Q: What does HSE06 give for the point defect Ga<sub>P</sub> in zinc-blende InP (total magnetic moment 1 μB for q = -1 and 0 μB for q = -2) (remark: such energies were too low in their lab check)?
A: The vertical photoionization energy (electron release from charge -2) is 0.50 eV and the vertical emission energy if radiative (hole capture at charge -2) is 0.85 eV.